First-principles data

Crystal & Theory & Coulomb parameter μ \\
\hline
MnP-type vanadium monosulfide & a calculation of the electrons' pair interaction (RPA screening on LDA's bands) & 0.45 \\